Simulation summary

Crystal, Space group, System, Method, Total energy with respect to the P6/mmm structure [meV atom⁻¹]
hexagonal LaRu3Si2, "P6/mmm, #191", started as P63/m, SevenNet-0 (machine-learned potential), -0.01